First-principles data

Compound & Case & Functional & Remark & ⁷¹Ga NMR quadrupolar coupling parameter C_Q [MHz] \\
\hline
low-density non-crystalline InGaZnO4 (mass density 5.53 g/cm³) & Ga atom (bonded to 4 O at 1.83 to 1.86 Å) (the lower in coupling of 2 such), quenched sample no. 4, free of defects & HSE06 on r2SCAN geometries & such values missed their lab check; a learned potential made the glass & -12.6 \\
amorphous Ga2O3 (a-Ga2O3) & Ga atom (bonded to 4 O at 1.80 to 1.91 Å), quenched sample no. 2, free of defects & r2SCAN with semicore states & such values missed their lab check; a learned potential made the glass & -28.7 \\
amorphous In-Ga-Zn oxide (In:Ga:Zn = 1:4:1) & Ga atom (bonded to 4 O; 2.88 Å from the defect) at an O vacancy holding one H (charge +1; as H on metal; the missing O was bonded to 1 In and 2 Ga; nearest metals Ga at 1.9 Å, In at 2.5 Å, Ga at 2.9 Å, Ga at 2.9 Å and Ga at 3.3 Å) & HSE06 on r2SCAN geometries & such values missed their lab check; a learned potential made the glass & -12.0 \\
amorphous 1:3:2 indium-gallium-zinc oxide & Ga atom (bonded to 4 O at 1.80 to 1.93 Å), quenched sample no. 2, free of defects & LAK on r2SCAN geometries & such values missed their lab check; a learned potential made the glass & 27.3 \\